Calculated properties

Calculations on BaIrPdO6 in P312 (-2.4% biaxial strain in the (0001) plane, other dimensions held) with MACE-MPA-0 (machine-learned potential) (remark: without LO-TO splitting) yield a highest optical phonon frequency at Γ of 635 cm⁻¹.
With DFT (PBEsol), we obtain for Y3Ag2Al in P-3m1 a ρλ perpendicular to the c-axis of 22.86 10⁻¹⁶ Ω m², a c-axis resistivity scaling figure of merit (ρ0λ) of 37.62 10⁻¹⁶ Ω m², a νH of 0.331, a polycrystalline longitudinal sound velocity of 4.239 km/s, an isotropic aggregate VS of 2.130 km/s and a θD^el of 249.9 K.
With r2SCAN meta-GGA, we obtain for Li5BiF8 in C2/m (remark: without LO-TO splitting) a highest optical phonon frequency at Γ of 519 cm⁻¹.
With LAK, we obtain for Hf2Ti2CN3 in Pmmm (on the lattice of Hf2Zr2CN3) an average DOS within approximately ±0.2 eV of the Fermi level of 0.374 states/eV per atom.
Calculations on La2PtGa3 in Imm2 with HISS yield a mean atomic volume of 23.5 A^3/atom.
With r2SCAN meta-GGA, we obtain for Pt2Cu in P63/mmc a c-axis resistivity scaling figure of merit (ρ0λ) of 7.669 10⁻¹⁶ Ω m².
Calculations on Sc2SnSi3O11 in P1 (on the lattice of Al2SnSi3O11) with rVV10 (remark: without LO-TO splitting) yield a highest optical phonon frequency at Γ of 1049 cm⁻¹.
With MACE-MPA-0 (machine-learned potential), we obtain for Ta3NbNi2 in Amm2 a θD^el of 209.9 K.
Calculations on TiV6Ga in Amm2 (on the lattice of TiNb6Ga) with HSE03+SOC yield an average DOS within approximately ±0.2 eV of the Fermi level of 1.090 states/eV per atom.
Calculations on Hg4SSeTe2 in I-42m (+1.2% uniaxial strain along [110]) with BEEF-vdW (remark: without LO-TO splitting) yield a highest optical phonon frequency at Γ of 200 cm⁻¹.
With HISS, we obtain for Pt3Ni2Au in P4/mmm a calculated E_gap of 0.00 eV.
With DFT (PBEsol), we obtain for Hf2V3Co in R-3m (+1% uniaxial strain along [11-20]) (remark: without LO-TO splitting) a highest optical phonon frequency at Γ of 330 cm⁻¹.
With PET-OMAD-S (machine-learned potential), we obtain for In4BSb5 in Imm2 (+1% biaxial strain in the (001) plane, other dimensions held) a lowest q = 0 optical phonon frequency ν_opt (minus sign if imaginary) of 34.04 cm⁻¹.
Calculations on AgCuIn2Te4 in I-4 with PBE0 yield a calculated E_gap of 1.61 eV.
Calculations on Au7Co in Fm-3m with MACE-MPA-0 (machine-learned potential) (remark: not the ground state) yield a heat of formation of 0.14 eV per atom.
Calculations on NbZrN in P4/nmm (on the lattice of NbMoN) with r2SCAN+SOC yield a calculated E_gap of 0.00 eV.
With MACE-MPA-0 (machine-learned potential), we obtain for Zr6PdSb in Pm-3 a polycrystalline longitudinal sound velocity of 4.552 km/s, an isotropic aggregate VS of 2.314 km/s and a θD^el of 279.7 K.
With TM, we obtain for In3AlO6 in R-3 a calculated E_gap of 1.75 eV.
With MN15-L, we obtain for MgAgVO4 in I-4 an electron effective mass of 0.87 mₑ.
With RS-DDH, we obtain for Mg2NBr in R3m a calculated minimum vertical band gap of 3.276 eV.
Calculations on Cd2Zn3S4Se in I-4m2 with PBE0 yield a calculated minimum vertical band gap of 2.947 eV, a Hill shear modulus of 25.20 GPa, a polycrystalline Young's modulus (Hill) of 67.14 GPa, a C11 of 108.2 GPa, a C12 of 33.90 GPa and a C13 of 56.54 GPa.
With r2SCAN+rVV10, we obtain for PbCdSn2Sb4 in I-4 (+1.6% biaxial strain in the (001) plane, other dimensions held) an average DOS within approximately ±0.2 eV of the Fermi level of 0.306 states/eV per atom, a strain energy of 4.940 meV per atom and a mean in-plane normal stress in the tension-positive convention of 1.283 GPa.
Calculations on HfFe5S6 in P-31m with optPBE-vdW (remark: not the ground state) yield a net magnetic moment μ of 0.49 μB per atom.
Calculations on B4N3P in P3m1 with PET-OMat-S (machine-learned potential) yield a heat of formation of -0.65 eV per atom.
With mBEEF, we obtain for Ba2ZrPbO6 in I4/m (remark: doubtful) a harmonic mean of the directional hole effective masses of 2.564 mₑ.
With EAM (force field), we obtain for FePtNi10 in C2/m a K0 of 187 GPa.
With TM, we obtain for SrCaNI in P-3m1 a mean atomic volume of 24.6 A^3/atom.
Calculations on YCu2Sn in Fm-3m with HSE06 hybrid DFT yield a lowest q = 0 optical phonon frequency ν_opt (minus sign if imaginary) of 115.0 cm⁻¹.
With r2SCAN meta-GGA, we obtain for lead monotelluride (PbTe) in P63/mmc (-2.4% biaxial strain in the (11-20) plane) a strain energy of 8.364 meV per atom and a mean in-plane normal stress in the tension-positive convention of -1.560 GPa.
Calculations on Ti3HfC3N in Amm2 with SevenNet-l3i5 (machine-learned potential) (remark: without LO-TO splitting) yield a highest optical phonon frequency at Γ of 753 cm⁻¹.
Calculations on Y2AgCu in P4/mmm with DFT (PBEsol) yield a lowest q = 0 optical phonon frequency ν_opt (minus sign if imaginary) of 30.96 cm⁻¹, an e-ph resistivity at 300 K (I ∥ ab) of 19.28 μΩ·cm, a ρc (phonon-limited, 300 K) of 19.16 μΩ·cm, an electron-phonon coupling constant λ of 0.373 and an electron mean free path λ (300 K) of 6.589 nm.
Calculations on Cu2HgSiSTe2Se in Cm with r2SCAN+D4 yield a mean atomic volume of 24.1 A^3/atom.